| formula | symmetry | case | functional | remark | result |
|---|---|---|---|---|---|
| InBSF4 | #216 | - | SevenNet-0 (machine-learned potential) | - | formation energy -1.84 eV/atom |
| ordered Al2.5Ga0.5N2As | #157 | - | PBEsol | - | formation energy -0.72 eV/atom |
| BeCd2HgSe4 | #25 | - | MACE-MPA-0+D3(BJ) (machine-learned potential) | - | shear modulus (Hill average) 16.42 GPa; Young's modulus (Hill average) 44.64 GPa |
| CuScO2 | #187 | - | PBEsol | - | density 4.869 g/cm³; mean distance to the nearest neighbour 2.088 Å; lattice constant a 3.617 Å; lattice constant c 4.230 Å; mean distance from the Sc site to its 4 nearest neighbours 2.095 Å |
| Re2Si | #194 | - | MACE-MPA-0 (machine-learned potential) | doubtful: the cell is unstable against strain in DFT | elastic constant C11 310.9 GPa; elastic constant C12 567.2 GPa; elastic constant C13 286.0 GPa; elastic constant C33 593.4 GPa; elastic constant C44 -24.94 GPa |
| ordered TiSe0.5S0.5 | #187 | - | r2SCAN+D3(BJ)-ATM | - | volume 15.7 Å³/atom |
| Na8InHg3Pb4 | #187 | (0001) biaxial strain, ε = +3% | PBEsol+D3(BJ) | doubtful: it includes the strain energy of another functional's geometry | energy relative to the unstrained cell 38.74 meV/atom |
| Nb3W3C2N4 | #8 | +2.25% biaxial strain parallel to (001), zero out-of-plane strain | r2SCAN | doubtful | energy relative to the unstrained cell 26.60 meV/atom |
| Sc3InAlN5 | R3m | - | r2SCAN+rVV10 | - | formation energy -1.59 eV/atom |
| ZrBr4 | #13 | (001) biaxial strain, ε = +3% | LDA | doubtful | mean electron effective mass 2.20 m_e |
| IrCoSi4 | #123 | - | PBE | - | formation energy -0.47 eV/atom |
| Zr3CN2 | #164 | - | MACE-MPA-0 (machine-learned potential) | - | bulk modulus 259 GPa |